Simulation summary

an isolated pair of neutral Be and Os atoms, lowest electronic state found, head-on collision, by centre-of-mass energy by scalar-relativistic CCSD(T) (remark: not checked against measurements; lacks spin-orbit coupling, which matters here) => distance of closest approach (at 1 eV) 1.538 Å, distance of closest approach (at 3 eV) 1.442 Å, distance of closest approach (at 10 eV) 1.263 Å, distance of closest approach (at 30 eV) 1.035 Å, distance of closest approach (at 100 eV) 0.789 Å
free pair of neutral neon and sodium atoms, lowest state identified, atoms colliding head-on, vs. initial relative kinetic energy by scalar-relativistic LDA (remark: not checked against measurements) => distance of closest approach (at 1000 eV) 0.3172 Å, distance of closest approach (at 3000 eV) 0.1856 Å